Calculated properties

WP (tungsten phosphide) in I4₁md, #109, (110)-oriented surface; r²SCAN; surface energy σ 1.98 J m-2
Au3 K1 Si2 Sn1 Te6 in P312, #149, (213̄0)-oriented surface; r2SCAN+rVV10; surface energy σ 0.32 J m-2
Ba4Ta6O19 in I23, (110) surface; r²SCAN; surface energy σ 1.03 J m-2
N1 O3 W1 Y1 in P4₁, #76, (101)-oriented surface; r²SCAN; surface energy σ 1.12 J m-2
ordered Ga₀.₂Al₀.₈ in R3̄m, #166, (101̄4)-oriented surface; r²SCAN; surface energy σ 0.81 J m-2
Ni1 Sc2 Tc1 in P4/mmm, #123, (112)-oriented surface; r²SCAN (remark: perhaps lowered by a distortion); surface energy σ 1.74 J m-2
Al19 Fe7 Ga5 in R3̄, #148, (112̄3)-oriented surface, NM calculation; r²SCAN (remark: perhaps lowered by a distortion); surface energy σ 1.56 J m-2
Ba2 Ge2 N6 Sr3 in C2/c, #15, (112̄)-oriented surface; r²SCAN; surface energy σ 0.80 J m-2
TaIrGe in F-43m, (110) surface; r²SCAN; surface energy σ 2.60 J m-2
CoO₂ (cobalt dioxide) in Pnnm, #58, (120)-oriented surface; r²SCAN; surface energy σ 1.60 J m-2
Al4 Zr5 in P6₃/mcm, #193, (101̄0)-oriented surface; r²SCAN; surface energy σ 1.72 J m-2
Pd2 Sn1 Sr1 in R3̄m, #166, (0001)-oriented surface; GGA-PBEsol; surface energy σ 0.85 J m-2
LiYH4 in I41/a, (123) surface; r²SCAN; surface energy σ 0.69 J m-2
Al1 Ir3 Si3 in P4₁2₁2, #92, (213)-oriented surface; r²SCAN (remark: may be polar); surface energy σ 1.91 J m-2
Ag3 Hf1 Pd2 in P4/mmm, #123, (001)-oriented surface; GGA-PBEsol; surface energy σ 1.12 J m-2
Cd1 Lu1 Tl5 Zr1 in P4mm, #99, (001)-oriented surface; r²SCAN; surface energy σ 0.24 J m-2